First-principles data

HfCrP (space group P-62m) by PET-OMat-S (machine-learned potential) → volume 14.3 Å³/atom
barium disilicide (space group P6/mmm), zinc incorporated on the silicon sublattice, 1 in 24 by mTASK → density of states within about 0.4 eV of the Fermi level 0.360 states/eV per atom
Mg2Cd2HgS5 (space group Cm) by MACE-MPA-0 (machine-learned potential) → volume 25.1 Å³/atom
Ca2AuGe2 (space group C2/m) by DFT (PBEsol) → density of states within about 0.4 eV of the Fermi level 0.306 states/eV per atom
Cu2AlBS4 (space group I-4), (100) surface, 12.7 Å film by r2SCAN+rVV10 (remark: doubtful: the cells may differ in a second way, such as a distortion that only some of them made, so their differences needn't come from the stated change) → electron affinity 4.80 eV
CsCdBiBr6 (space group P312), aluminum incorporated on the cadmium sublattice, 1 in 6 by r2SCAN+D4 → net spin moment of the cell 1 μB, largest spin moment on one atom 0.148 μB
Nb14RuPt (space group Cmmm), neutral niobium vacancy (site 4 of 6), 32-atom cell by r2SCAN meta-GGA → mean outward shift of the defect site's first shell of neighbours 0.006 Å, largest shift of a host atom 0.084 Å
ordered Sn0.6Ge0.4 (space group Cm), indium incorporated on the germanium sublattice (next to 3 Ge and 1 Sn), 1 in 12 by HSEsol → density of states within about 0.4 eV of the Fermi level 0.128 states/eV per atom